We ran PET-OMAD-S (machine-learned potential) on rhombohedral PtAuBi<sub>2</sub> [R-3m, No. 166] (remark: doubtful: it relaxed to a cell whose proportions differ from the given one's by over 8%) and found that its ΔH<sub>f</sub> is -0.03 eV/atom.
When Cu2RuPtZn [C2] is calculated with PET-OMAD-S (machine-learned potential), the ΔH<sub>f</sub> is 0.01 eV/atom.
When monoclinic TlHfS<sub>2</sub>Cl [P2<sub>1</sub>/m, No. 11] is calculated with HSE06, the ΔH<sub>f</sub> is -1.48 eV/atom.
When rhombohedral Ca<sub>3</sub>Ag<sub>2</sub>Al<sub>7</sub> [R-3m, No. 166] is calculated with PET-OMAD-S (machine-learned potential), the ΔH<sub>f</sub> is -0.32 eV/atom.
When trigonal Mg<sub>2</sub>HfPt<sub>3</sub> [P-3m1, No. 164] is calculated with r2SCAN+D3(BJ)-ATM, the ΔH<sub>f</sub> is -1.00 eV/atom.
When tetragonal Zr<sub>2</sub>InGa<sub>2</sub> [P4/mbm, No. 127] is calculated with r2SCAN, the ΔH<sub>f</sub> is -0.58 eV/atom.
When monoclinic Sc<sub>6</sub>Bi<sub>3</sub>Te<sub>2</sub>S [C2/m, No. 12] is calculated with PET-MAD-S 1.6 (machine-learned potential), the ΔH<sub>f</sub> is -1.20 eV/atom.
When orthorhombic MgTi<sub>2</sub>O<sub>4</sub> [Cmcm, No. 63] is calculated with r2SCAN, the ΔH<sub>f</sub> is -3.07 eV/atom.
We ran r2SCAN+D3(BJ)-ATM on monoclinic ordered Hg<sub>0.5</sub>Zn<sub>0.5</sub>S<sub>0.5</sub>Te<sub>0.5</sub> [P2, No. 3] and found that its ΔH<sub>f</sub> is -0.35 eV/atom.
When rhombohedral SrPbPt<sub>2</sub>F<sub>12</sub> [R-3m, No. 166] is calculated with PBEsol, the ΔH<sub>f</sub> is -2.06 eV/atom.
When Ga8N [I4/mmm] is calculated with PBEsol, the ΔH<sub>f</sub> is 0.13 eV/atom.
We ran mBEEF on triclinic BaAg<sub>2</sub>SiSTe<sub>3</sub> [P1, No. 1] and found that its ΔH<sub>f</sub> is -0.74 eV/atom.
We ran PBEsol on cubic CoNi<sub>7</sub> [Fm-3m, No. 225] and found that its ΔH<sub>f</sub> is 0.01 eV/atom.
We ran PBEsol on monoclinic ordered Ga<sub>0.5</sub>Al<sub>0.25</sub>In<sub>0.25</sub>As<sub>0.5</sub>Sb<sub>0.5</sub> [C2/m, No. 12] and found that its ΔH<sub>f</sub> is -0.02 eV/atom.
We ran PET-OMat-S (machine-learned potential) on tetragonal Sc<sub>4</sub>TiN<sub>4</sub> [I4/m, No. 87] and found that its ΔH<sub>f</sub> is -1.72 eV/atom.
We ran r2SCAN+rVV10 on orthorhombic ordered AlP<sub>0.6</sub>Sb<sub>0.4</sub> [Imm2, No. 44] (remark: doubtful: it includes the strain energy of another functional's geometry) and found that its ΔH<sub>f</sub> is -0.47 eV/atom.
When trigonal ordered GaTe<sub>0.375</sub>Se<sub>0.625</sub> [P3m1, No. 156] is calculated with LDA (remark: doubtful: it includes the strain energy of another functional's geometry), the ΔH<sub>f</sub> is -0.43 eV/atom.
We ran HSE06 on orthorhombic Mg<sub>3</sub>Pd<sub>5</sub>AuZn<sub>3</sub> [Imm2, No. 44] and found that its ΔH<sub>f</sub> is -0.74 eV/atom.
We ran r2SCAN on TiNb2Mo5 [I4/mmm] and found that its ΔH<sub>f</sub> is -0.11 eV/atom.
When WIrRhAl [I4/mmm] is calculated with r2SCAN+D3(BJ)-ATM, the ΔH<sub>f</sub> is -0.66 eV/atom.
We ran MS0 on hexagonal Sc<sub>3</sub>Ti<sub>3</sub>FeBi<sub>2</sub> [P-62m, No. 189] (remark: doubtful) and found that its ΔH<sub>f</sub> is -0.41 eV/atom.
We ran r2SCAN on orthorhombic Pt<sub>3</sub>Ir<sub>2</sub>Al [Cmmm, No. 65] and found that its ΔH<sub>f</sub> is -0.28 eV/atom.
When monoclinic Mo<sub>2</sub>Mn<sub>2</sub>VCo [C2/m, No. 12] is calculated with r2SCAN+rVV10 (remark: doubtful: the reference from which the result counts may be unsound), the ΔH<sub>f</sub> is 0.08 eV/atom.
We ran rMS-RPBEl on monoclinic ordered Cd<sub>0.5</sub>Zn<sub>0.5</sub>Se<sub>0.75</sub>Te<sub>0.25</sub> [C2, No. 5] (remark: doubtful: it includes the strain energy of another functional's geometry) and found that its ΔH<sub>f</sub> is -0.53 eV/atom.
When monoclinic Ta<sub>2</sub>Nb<sub>2</sub>N<sub>5</sub> [Cm, No. 8] is calculated with PET-MAD-S 1.6 (machine-learned potential), the ΔH<sub>f</sub> is -1.28 eV/atom.
We ran optB86b-vdW on monoclinic Ba<sub>3</sub>WO<sub>6</sub> [P2<sub>1</sub>/c, No. 14] (remark: doubtful: it includes the strain energy of another functional's geometry) and found that its ΔH<sub>f</sub> is -2.91 eV/atom.
We ran LDA on orthorhombic BaMgF<sub>4</sub> [Cmc2<sub>1</sub>, No. 36] (remark: doubtful: it includes the strain energy of another functional's geometry) and found that its ΔH<sub>f</sub> is -3.92 eV/atom.
We ran PBEsol on orthorhombic Y<sub>4</sub>Co<sub>3</sub>Ga [Pmm2, No. 25] and found that its ΔH<sub>f</sub> is -0.28 eV/atom.
We ran PBEsol on monoclinic Mg<sub>2</sub>Y<sub>2</sub>Pd<sub>8</sub>SnPb<sub>3</sub> [Cm, No. 8] and found that its ΔH<sub>f</sub> is -0.63 eV/atom.
When trigonal Ba<sub>2</sub>MgSn<sub>6</sub> [P-3m1, No. 164] is calculated with HSE06 (remark: doubtful: it includes the strain energy of another functional's geometry), the ΔH<sub>f</sub> is -0.45 eV/atom.
In experiments on Sc2O3 (cubic, Ia-3), the formation enthalpy is -1909 kJ/mol. When Gd2S3-type Sc2O3 [Pnma] is calculated with MACE-MPA-0 (machine-learned potential), the ΔH<sub>f</sub> is -3.53 eV/atom.
When pyrochlore Sc<sub>2</sub>Si<sub>2</sub>O<sub>7</sub> is calculated with SevenNet-0 (machine-learned potential), the ΔH<sub>f</sub> is -3.11 eV/atom.